DFT results

Q: What does r²SCAN give for BaCaGe in Pnma?
A: The formation energy is -0.72 eV per atom.

Task: estimate the r²SCAN+rVV10 result for ordered Sn0.75Ge0.25Te in I4/mmm, tetragonal.
Answer: formation energy -0.04 eV per atom

Q: What does r²SCAN give for BaYCuO3 in C2/c, monoclinic?
A: The formation energy is -2.66 eV per atom.

Task: estimate the r²SCAN+rVV10 result for Cu3Nb2N3S in Pc, monoclinic.
Answer: formation energy -0.58 eV per atom

Task: estimate the r²SCAN+rVV10 result for CoSn2Bi3 in P4bm, tetragonal (treated as non-magnetic).
Answer: formation energy 0.13 eV per atom

Task: estimate the r²SCAN result for PdSi3 in Pmc21, orthorhombic (treated as non-magnetic).
Answer: formation energy -0.22 eV per atom

Task: estimate the r²SCAN result for Ti3Ge in P42/n, tetragonal (treated as non-magnetic).
Answer: formation energy -0.48 eV per atom

Task: estimate the r²SCAN result for Li2Mn2GeO5 in Cmc21, orthorhombic.
Answer: formation energy -1.99 eV per atom

Q: What does r²SCAN give for Mg3Au2Al5 in I4/mmm?
A: The formation energy is -0.21 eV per atom.

Q: What does r²SCAN give for Y6O8(O2) in C2/m, monoclinic?
A: The formation energy is -3.57 eV per atom.

Task: estimate the r²SCAN+rVV10 result for Mn2GeTaSe6 in R-3, rhombohedral.
Answer: formation energy -0.70 eV per atom

Q: What does r²SCAN+U+rVV10 give for FeTaO4 in P2/c, monoclinic?
A: The formation energy is -2.54 eV per atom.